compound  space group  system  method  result
Zn8S7Se  P3m1  P substituting for S (site 6 of 7), 1 in 21  LDA  a 3.765 Å; lattice parameter c 24.79 Å; average of the 4 shortest interatomic distances from the doping site 2.270 Å; volume change per atom -0.027 %
zinc-blende AlN  -  Se incorporated on the N sublattice, 1 of 27 replaced  PBE  a 4.448 Å; average of the 4 shortest interatomic distances from the doping site 2.288 Å; volume change per atom 3.063 %
ordered Zr₀.₇₅Ti₀.₂₅N  Pm3̄m, no. 221  -  PBE  a 4.529 Å
ordered Ga₀.₅Al₁.₅O₃  R3, no. 146  Zn incorporated on the Al sublattice (site 3 of 3), 1 of 12 replaced  LDA  a 4.814 Å; lattice parameter c 13.06 Å; average of the 6 shortest interatomic distances from the doping site 2.022 Å; volume change per atom 1.125 %